Calculated properties

Q: What does RPBE on r2SCAN geometries give for Co diffusion via vacancies in Al2Cu (space group I4/mcm, #140) (starting from an Co_Al–V_Al pair, whose minimum-energy arrangement puts Co on the Cu sublattice) (remark: the same calculation in r2SCAN missed its lab check)?
A: The activation energy of diffusion at a fixed vacancy concentration is 0.58 eV.

Task: estimate the optB86b-vdW on r2SCAN geometries result for Ga diffusion via vacancies in N2TaTi (space group I41/amd, #141) (ordered compound, not a random alloy, X_N–V_N pair (X = migrating atom)) (remark: the same calculation in r2SCAN missed its lab check).
Answer: activation energy of diffusion at a fixed vacancy concentration 2.11 eV